First-principles data

Crystal & Space group & System & Method & Result \\
\hline
Ca1 Co1 Ni1 P2 & I$\bar{4}$m2 & - & DFT (PBEsol) & density of states within about 0.2 eV of the Fermi energy 0.710 states/eV per atom; spin polarization near E$_F$ -29.07 %; highest spin moment of any atom 0.511 μ_B \\
Co3 Fe3 Pt2 & P$\bar{4}$m2 & -0.5% biaxial strain in the (001) plane & DFT (PBE) & density of states within about 0.2 eV of the Fermi energy 0.968 states/eV per atom; spin polarization near E$_F$ -59.44 %; highest spin moment of any atom 2.785 μ_B; ΔE vs. the undeformed cell 0.518 meV/atom; mean in-plane stress σ$_∥$ (positive = tensile) -1.145 GPa \\
In1 S3 Zr2 & P$\bar{3}$m1 & on the lattice of Zr2InSe3 & DFT (PBEsol) & density of states within about 0.2 eV of the Fermi energy 0.553 states/eV per atom \\
Ga2 La1 Pt3 & P6/mmm & +3% biaxial strain in the (0001) plane, other dimensions held & WC & density of states within about 0.2 eV of the Fermi energy 0.391 states/eV per atom; ΔE vs. the undeformed cell 32.39 meV/atom; mean in-plane stress σ$_∥$ (positive = tensile) 8.938 GPa \\